Computed values

When CaAgSb [Pnma] is calculated with r2SCAN, the average electron effective mass is 0.49 m₀.
We ran r2SCAN on Na5InO4 [Pbca] and found that its average electron effective mass is 0.39 m₀.
When rubidium thallium cadmium chloride (RbTlCdCl6) [P312] is calculated with r2SCAN+rVV10, the average electron effective mass is 1.20 m₀.
We ran r2SCAN on cadmium uranium technetium oxide (Cd2UTcO8) [Cmmm] and found that its average electron effective mass is 6.10 m₀.